With r2SCAN, we obtain for a Ga atom (with a share of the trapped electrons; neighbours O at 1.87, 1.88 and 1.93 Å; nearest metal Zn at 2.46 Å; 1.42 Å from the defect) at an O vacancy (charge 0; the missing O was bonded to 1 In, 1 Ga and 1 Zn; nearest metals Ga at 1.4 Å, Zn at 1.6 Å, In at 2.1 Å, Zn at 3.3 Å and Zn at 3.4 Å) in amorphous indium gallium zinc oxide with an atomic ratio of In:Ga:Zn = 5:1:3 (remark: a learned potential made the glass) a sphere-projected s population difference for the same atom (defective minus defect-free) of 0.09.
Calculations on an In atom (with a share of the trapped electrons; neighbours O at 2.15, 2.20, 2.22 and 2.28 Å; nearest metal Zn at 2.74 Å; 2.74 Å from the defect) at an O vacancy holding one H (charge -1; as H on metal; the missing O was bonded to 1 In and 3 Zn; nearest metals Zn at 1.8 Å, Zn at 2.0 Å, Zn at 2.2 Å, In at 2.7 Å and Zn at 3.0 Å) in amorphous In-Zn oxide (In:Zn = 1:5) with r2SCAN (remark: a learned potential made the glass; it may ionize in a larger cell; metals trap two of the electrons, and in HSE06 such forms are almost never as stable as charge +1; includes a lasting rearrangement of the glass) yield a sphere-projected s population difference for the same atom (defective minus defect-free) of 0.12.
Calculations on a Ga atom (with a share of the trapped electrons; neighbours O at 1.87, 1.92 and 1.93 Å; nearest metal Ga at 2.52 Å; 1.55 Å from the defect) at an O vacancy (charge 0; the missing O was bonded to 2 Ga and 1 Zn; nearest metals Ga at 1.5 Å, Ga at 1.6 Å, Zn at 2.4 Å, Zn at 3.1 Å and Ga at 3.2 Å) in a-GaZnO (Ga:Zn = 2:1) with r2SCAN (remark: a learned potential made the glass) yield a sphere-projected s population difference for the same atom (defective minus defect-free) of 0.09.
With r2SCAN, we obtain for an In atom (with a share of the trapped electrons; neighbours O at 2.08, 2.20, 2.24 and 2.25 Å; nearest metal Zn at 2.71 Å; 2.08 Å from the defect) at an O vacancy (charge 0; the missing O was bonded to 3 In and 1 Zn; nearest metals Zn at 1.6 Å, In at 2.1 Å, In at 2.3 Å, In at 2.8 Å and In at 2.9 Å) in amorphous indium gallium zinc oxide with an atomic ratio of In:Ga:Zn = 5:1:6 (remark: a learned potential made the glass) a sphere-projected s population difference for the same atom (defective minus defect-free) of 0.09.
With r2SCAN, we obtain for an In atom (with a share of the trapped electrons; neighbours O at 2.28, 2.30, 2.30 and 2.45 Å; nearest metal Zn at 3.21 Å; 1.8 Å from the defect) at an O vacancy with one H 2.1 Å away (charge -1; as H on metal; the missing O was bonded to 3 In; the metals nearest to the vacant site are In at 1.8 Å, In at 2.1 Å, In at 2.5 Å, In at 3.7 Å and In at 3.7 Å) in amorphous indium gallium zinc oxide with an atomic ratio of In:Ga:Zn = 3:1:2 (remark: a learned potential made the glass; the structure isn't a minimum in HSE06; it may ionize in a larger cell; metals trap two of the electrons, and in HSE06 such forms are almost never as stable as charge +1) a sphere-projected s population difference for the same atom (defective minus defect-free) of 0.24.
With r2SCAN, we obtain for an In atom (with a share of the trapped electrons; neighbours O at 2.10, 2.12 and 2.21 Å; nearest metal Ga at 2.85 Å; 1.4 Å from the defect) at an O vacancy (charge 0; the missing O was bonded to 1 In and 2 Ga; nearest metals In at 1.4 Å, Ga at 1.8 Å, Ga at 2.3 Å, In at 3.5 Å and In at 3.5 Å) in amorphous indium gallium zinc oxide with an atomic ratio of In:Ga:Zn = 3:1:1 (remark: a learned potential made the glass; it may ionize in a larger cell) a sphere-projected s population difference for the same atom (defective minus defect-free) of 0.17.
With r2SCAN, we obtain for a Zn atom (with a share of the trapped electrons; neighbours O at 1.94, 1.95 and 2.01 Å; nearest metal In at 2.56 Å; 3.58 Å from the defect) at interstitial H (charge -1; as a hydroxyl; nearest metals Zn at 2.3 Å, Zn at 2.4 Å, Ga at 2.6 Å, Zn at 2.6 Å and In at 3.0 Å) in amorphous In-Ga-Zn oxide (In:Ga:Zn = 1:3:6) (remark: a learned potential made the glass; metals trap two of the electrons, and in HSE06 such forms are almost never as stable as charge +1; includes a lasting rearrangement of the glass) a sphere-projected s population difference for the same atom (defective minus defect-free) of 0.05.
Calculations on an In atom (with a share of the trapped electrons; neighbours O at 2.16, 2.26, 2.28 and 2.29 Å; nearest metal In at 2.86 Å; 1.73 Å from the defect) at an O vacancy with one H 2.1 Å away (charge -1; as H on metal; the missing O was bonded to 3 In; the metals nearest to the vacant site are In at 1.7 Å, In at 1.8 Å, In at 2.2 Å, In at 3.6 Å and In at 3.9 Å) in a-InZnO (In:Zn = 5:1) with r2SCAN (remark: a learned potential made the glass; the structure isn't a minimum in HSE06; metals trap two of the electrons, and in HSE06 such forms are almost never as stable as charge +1) yield a sphere-projected s population difference for the same atom (defective minus defect-free) of 0.13.
Calculations on an In atom (with a share of the trapped electrons; neighbours O at 2.10, 2.13, 2.25 and 2.35 Å; nearest metal Ga at 2.65 Å; 1.73 Å from the defect) at an O vacancy with one H 2.6 Å away (charge -1; as H on metal; the missing O was bonded to 1 In, 1 Ga and 2 Zn; the metals nearest to the vacant site are Ga at 1.6 Å, In at 1.7 Å, Zn at 2.2 Å, Zn at 2.3 Å and Zn at 3.6 Å) in amorphous indium gallium zinc oxide with an atomic ratio of In:Ga:Zn = 2:1:1 with r2SCAN (remark: a learned potential made the glass; metals trap two of the electrons, and in HSE06 such forms are almost never as stable as charge +1) yield a sphere-projected s population difference for the same atom (defective minus defect-free) of 0.11.
With r2SCAN, we obtain for a Zn atom (with a share of the trapped electrons; neighbours O at 1.87, 2.00 and 2.49 Å; nearest metal Zn at 2.48 Å; 1.58 Å from the defect) at an O vacancy with one H 3.8 Å away (charge -1; as H on metal; the missing O was bonded to 1 In, 1 Ga and 2 Zn; the metals nearest to the vacant site are Zn at 1.6 Å, In at 1.6 Å, Zn at 2.1 Å, Zn at 2.4 Å and Ga at 2.9 Å) in amorphous indium gallium zinc oxide with an atomic ratio of In:Ga:Zn = 1:1:4 (remark: a learned potential made the glass; it may ionize in a larger cell; metals trap two of the electrons, and in HSE06 such forms are almost never as stable as charge +1) a sphere-projected s population difference for the same atom (defective minus defect-free) of 0.08.
Calculations on an In atom (with a share of the trapped electrons; neighbours O at 2.13, 2.18, 2.20 and 2.23 Å; nearest metal In at 2.85 Å; 1.86 Å from the defect) at an O vacancy holding one H (charge -1; as H on metal; the missing O was bonded to 3 In; nearest metals In at 1.9 Å, In at 2.0 Å, In at 2.7 Å, Zn at 3.0 Å and Zn at 3.1 Å) in amorphous In-Zn oxide (In:Zn = 2:1) with r2SCAN (remark: a learned potential made the glass; it may ionize in a larger cell; metals trap two of the electrons, and in HSE06 such forms are almost never as stable as charge +1) yield a sphere-projected s population difference for the same atom (defective minus defect-free) of 0.10.
With r2SCAN, we obtain for a Ga atom (with a share of the trapped electrons; neighbours O at 1.89, 1.95 and 2.01 Å; nearest metal In at 2.78 Å; 1.53 Å from the defect) at an O vacancy (charge 0; the missing O was bonded to 3 Ga; nearest metals Ga at 1.5 Å, In at 2.2 Å, Ga at 2.8 Å, Ga at 2.9 Å and Ga at 3.4 Å) in amorphous In-Ga oxide (In:Ga = 1:2) (remark: a learned potential made the glass) a sphere-projected s population difference for the same atom (defective minus defect-free) of 0.11.
With r2SCAN, we obtain for an In atom (with a share of the trapped electrons; neighbours O at 2.11, 2.13 and 2.13 Å; nearest metal Ga at 2.63 Å; 1.46 Å from the defect) at an O vacancy (charge 0; the missing O was bonded to 2 In and 1 Ga; nearest metals In at 1.5 Å, Ga at 1.7 Å, Zn at 2.5 Å, In at 2.7 Å and Ga at 3.0 Å) in amorphous InGaZnO4 with a low mass density of 4.75 g cm⁻³ (remark: a learned potential made the glass; includes a lasting rearrangement of the glass) a sphere-projected s population difference for the same atom (defective minus defect-free) of 0.15.
Calculations on an In atom (with a share of the trapped electrons; neighbours O at 2.08, 2.13, 2.27 and 2.44 Å; nearest metal In at 2.90 Å; 1.73 Å from the defect) at an O vacancy (charge 0; the missing O was bonded to 3 In; nearest metals In at 1.7 Å, In at 2.1 Å, In at 2.5 Å, In at 3.1 Å and In at 3.1 Å) in amorphous indium gallium zinc oxide with an atomic ratio of In:Ga:Zn = 4:1:1 with r2SCAN (remark: a learned potential made the glass; it may ionize in a larger cell) yield a sphere-projected s population difference for the same atom (defective minus defect-free) of 0.12.